First-principles data

monoclinic CoNiRhSe4 (cobalt nickel rhodium selenide) (space group No. 8) / DFT (PBEsol) / volume per atom: 16.3 Å³/atom
monoclinic As2HgP2Zn (space group No. 5), C2 ordered phase, 50% dissimilar pairs / hybrid DFT (HSE06) (remark: doubtful) / calculated Eg: 0.25 eV
monoclinic Na5NpO6 (sodium neptunium oxide) (space group No. 12) / PBEsol+D3(BJ)+SOC / calculated Eg: 1.07 eV
monoclinic MoSe2 (molybdenum selenide) (space group No. 12) / DFT (r2SCAN) / calculated Eg: 0.00 eV [measured: MoSe2 (2H, P63/mmc): band gap 1.1 eV (indirect)]
tetragonal CaLaCo4As4 (calcium lanthanum cobalt arsenide) (space group No. 123) / SevenNet-0 (machine-learned potential) / B0: 97 GPa
rhombohedral At2Sn (space group No. 166) / rVV10 / effective mass of electrons: 0.17 mₑ
BaSrLaRuO6 (space group F-43m) / PBEsol+DMFT (remark: not the ground state) / highest long-lived on-site d-electron moment in the paramagnetic (PM) phase: 2.395 Bohr magnetons / max. d-shell μ_inst: 2.707 Bohr magnetons
tetragonal intermetallic Nb3Al (space group No. 123) / AM05 / calculated Eg: 0.00 eV [measured: Nb3Al (Pm-3n): band gap 0 eV (a metal, no gap)]
hexagonal intermetallic CaAu3Ni2 (space group No. 191) / DFT (r2SCAN) / volume per atom: 17.8 Å³/atom
tetragonal intermetallic IrPd2 (space group No. 139), P = 4 GPa / DFT (r2SCAN) / volume per atom: 14.5 Å³/atom
tetragonal MgCu2WN4 (magnesium copper tungsten nitride) (space group No. 121), +3% uniaxial strain parallel to [100] / DFT (PBEsol) / electronic density of states near the Fermi level (within about 0.2 eV): 0.715 states/eV per atom / energy difference ΔE with respect to the unstrained lattice: 2.742 meV atom⁻¹ / axial stress under uniaxial loading (tensile positive): 2.497 GPa
tetragonal intermetallic Ta2Ir (space group No. 139), ε = +2% along [001], all other strain components zero / DFT (LDA) / electronic density of states near the Fermi level (within about 0.2 eV): 0.942 states/eV per atom / average vF: 3.849 10⁵ m/s
rhombohedral Ag2ScAlO4 (silver scandium aluminum oxide) (space group No. 166) / SevenNet-l3i5 (machine-learned potential) / volume per atom: 12.8 Å³/atom
Cu3Ag3Sn2Bi2 (space group Pm) / DFT (r2SCAN) / formation enthalpy: 0.15 eV/atom
Cu2CrSiSe4 (space group Pmn21), +3.6% biaxial strain in the (100) plane, other dimensions held / DFT (PBEsol) / electronic density of states near the Fermi level (within about 0.4 eV): 0.425 states/eV per atom / spin polarization P close to the Fermi level: 95.77 % / largest on-site spin moment: 3.397 Bohr magnetons / energy difference ΔE with respect to the unstrained lattice: 24.03 meV atom⁻¹ / average in-plane stress (tensile positive): 4.833 GPa
CdSn3O4 (space group I4mm) / rVV10 (remark: without LO-TO splitting) / top zone-centre optical mode: 510 cm⁻¹
orthorhombic intermetallic Ta4IrCd3 (space group No. 47) / hybrid DFT (HSE06) / electronic density of states near the Fermi level (within about 0.2 eV): 0.341 states/eV per atom
trigonal ordered BaI1.5Br0.5 (space group No. 164) / DFT (PBEsol) / lowest optical phonon frequency at Γ (imaginary shown as negative): 29.96 cm⁻¹
monoclinic C3H3BrN2S3 (space group No. 11) / r²SCAN+D3(BJ)+SOC / harmonic average of the effective mass of holes over crystal directions: 2.570 mₑ
Co2NiSn (space group P4/mmm) / DFT (LDA) / formation enthalpy: 0.06 eV/atom
Sc3RhIr2Ge3 (space group Amm2) / DFT (r2SCAN) / volume per atom: 16.5 Å³/atom
monoclinic ordered Ge0.875Si0.125 (space group No. 8), ε = +2.25% along [100], all other strain components zero / GFN1-xTB (tight binding) / energy difference ΔE with respect to the unstrained lattice: 4.394 meV atom⁻¹ / axial stress under uniaxial loading (tensile positive): 2.502 GPa
orthorhombic intermetallic TaV2Cr4Mo (space group No. 47) / DFT (PBEsol) / electronic density of states near the Fermi level (within about 0.2 eV): 0.648 states/eV per atom / G_VRH: 85.89 GPa / Young's modulus E in the Hill approximation: 230.6 GPa / VRH Poisson's ratio: 0.343 / polycrystalline longitudinal elastic wave velocity vl: 6.157 km s⁻¹ / transverse acoustic velocity vT in polycrystalline form: 3.014 km s⁻¹
monoclinic C6H7N3O3 (space group No. 14), -0.8% equibiaxial strain in (001) / HSE06+D3(BJ) / calculated Eg: 4.13 eV